WSeTe, ultrathin sheet, two monolayers stacked with a 180° twist, selenium above tellurium
functional: HSE06@PBE
remark: doubtful
electron affinity: 2.87 eV

ZrSSe, ultrathin sheet
functional: HSE06@PBE
electron affinity: 4.74 eV

gallium monoselenide, ultrathin sheet, two monolayers stacked with a 180° twist, selenium above gallium
functional: revPBE+D3(BJ)
electron affinity: 3.73 eV

Y2Te2Se, ultrathin sheet, two monolayers stacked with a 180° twist, tellurium above yttrium
functional: revPBE+D3(BJ)-ATM
remark: doubtful
electron affinity: 4.91 eV

ordered GaTe0.5Se0.5, ultrathin sheet, two monolayers in the same orientation, tellurium above selenium
functional: LDA+SOC
remark: doubtful
electron affinity: 4.82 eV

tungsten(IV) selenide, ultrathin sheet, two monolayers in the same orientation, selenium above tungsten
functional: DFT-LDA
remark: doubtful
electron affinity: 3.95 eV

HgGeSe2, sheet, two layers, turned 180°, Se over Se
functional: GGA-PBEsol
remark: doubtful: the smearing may have much effect on the result
electron affinity: 5.48 eV

WSSe, ultrathin sheet, two monolayers in the same orientation, sulfur above tungsten
functional: HSE
remark: doubtful
electron affinity: 3.13 eV

SnSiCS, sheet
functional: HSE03
remark: doubtful
electron affinity: 3.41 eV

MoSTe, ultrathin sheet, two monolayers stacked with a 180° twist, tellurium above sulfur
functional: DFT-LDA
remark: doubtful
electron affinity: 6.05 eV

molybdenum(IV) telluride, ultrathin sheet, 2L, θ = 180°, Te-over-hollow registry
functional: r2SCAN+rVV10
electron affinity: 3.87 eV

GeBiSbTe4, sheet
functional: HSE
remark: doubtful
electron affinity: 4.81 eV

indium(II) selenide, ultrathin sheet, 2L, θ = 180°, Se-over-hollow registry
functional: r2SCAN+D3(BJ)
electron affinity: 4.48 eV

plumbous bromide, ultrathin sheet, two monolayers in the same orientation, bromine above lead
functional: r2SCAN+rVV10
electron affinity: 4.16 eV

LuTlPI, sheet, two layers, parallel, Tl over Lu
functional: vdW-DF-cx
remark: doubtful
electron affinity: 4.08 eV

Al2SeS, sheet, two layers, parallel, Se over S
functional: r2SCAN+D3(BJ)
electron affinity: 3.96 eV

ordered GaSe0.5S0.5, ultrathin sheet
functional: HSE06@PBE
remark: doubtful
electron affinity: 3.28 eV

InGaSSe, ultrathin sheet, two monolayers in the same orientation, selenium above sulfur
functional: HSE06@PBE
remark: doubtful
electron affinity: 4.40 eV

Sc2SeTe2, ultrathin sheet
functional: r2SCAN+rVV10
remark: doubtful
electron affinity: 4.77 eV

tungsten(IV) sulfide, ultrathin sheet, two monolayers stacked with a 180° twist, sulfur above tungsten
functional: HSE
electron affinity: 3.96 eV

tungsten(IV) oxide, ultrathin sheet
functional: rev-vdW-DF2
electron affinity: 5.26 eV

SnBiSbTe4, ultrathin sheet, two monolayers in the same orientation, tellurium above bismuth
functional: rVV10
remark: doubtful
electron affinity: 4.59 eV

HfSe2, sheet, two layers, parallel, Se over Se
functional: r²SCAN
electron affinity: 5.05 eV

stannic selenide, ultrathin sheet, bilayer, 0° twist, Se atop Se
functional: HSE06@PBE
electron affinity: 5.06 eV

indium(II) sulfide, ultrathin sheet, 2L, θ = 180°, S atop S
functional: DFT-LDA
electron affinity: 5.03 eV

lead monoselenide, ultrathin sheet, two monolayers in the same orientation, lead above selenium
functional: DFT-LDA
remark: doubtful
electron affinity: 5.67 eV

BiInSeTe2, ultrathin sheet, two monolayers stacked with a 180° twist, tellurium above selenium
functional: PBEsol+D3
remark: doubtful
electron affinity: 5.15 eV

GeBi2Te4, ultrathin sheet
functional: GGA-PBE
electron affinity: 3.89 eV

indium(II) telluride, ultrathin sheet
functional: r2SCAN+rVV10
electron affinity: 3.75 eV

Sb2Se3, sheet, two layers, turned 180°, Se over a deeper Se
functional: revPBE+D3(BJ)
electron affinity: 4.69 eV

calcium dichloride, ultrathin sheet, 2L, θ = 0°, Cl aligned over a deeper Cl atom
functional: optB88-vdW
electron affinity: 2.68 eV

SnZnTe2, ultrathin sheet, 2L, θ = 0°, Te-over-hollow registry
functional: PBE+D3(BJ)
remark: doubtful
electron affinity: 5.36 eV